Simulation summary

- Au₃Hf₂Rh (P4mm): DFT-r2SCAN energy of formation -0.72 eV/atom
- ZrTa2AlC2 (P63/mmc): MS2 (remark: doubtful: it includes the strain energy of another functional's geometry) energy of formation -0.68 eV/atom
- Sc2AlN3 (C2/m): DFT-r2SCAN volume 10.4 Å³/atom
- Mo₈Ta (I4/mmm), +1.5% shear strain between [001] and [100]: DFT-r2SCAN lowest optical phonon at the zone centre (negative if imaginary) 126.7 cm⁻¹
- Cl₄CsK₃ (Cmmm): PET-OMAD-S (machine-learned potential) (remark: without LO-TO splitting) top optical phonon 156 cm-1
- I₂MoO₂ (C2/c), at 6 GPa: DFT-HSE06 density of states within about 0.2 eV of the Fermi level 0.067 states/eV per atom
- AuInSn (Ima2): vdW-DF-C09 density of states within about 0.2 eV of the Fermi level 0.420 states/eV per atom
- AlIn₃P₄ (R3m), +0.75% shear strain between [11-20] and [0001]: DFT-r2SCAN energy relative to the unstrained cell 0.140 meV/atom, shear stress 0.246 GPa